First-principles data

Formula  Symmetry  Method  B0 [GPa]
monoclinic ordered Mn2Ga0.5Al2.5  C2/m  MACE-MPA-0 (machine-learned potential)  94
tetragonal Ir8Co  I4/mmm  GGA-PBEsol  375